Simulation summary

1. InZr₄MgC₂ (P6̄m2, hexagonal), tin substituting for indium (SnIn), 1 of 4 replaced: HSE06 energy of substitution -0.46 eV
2. Pt₄La₃Ge₂ (C2/m, monoclinic), (110) surface, thickness t = 8.0 Å: PBEsol vacuum work function 3.44 eV
3. AlCuPtMn (F4̄3m, cubic): r2SCAN (remark: without LO-TO splitting) highest Γ-point phonon frequency 271 cm^-1
4. CuRbCs₄Sb₂ (R3̄m, rhombohedral): r2SCAN+D3(BJ) calculated widest DOS gap near the Fermi level EF 1.180 eV, calculated energy gap between occupied and unoccupied states 1.180 eV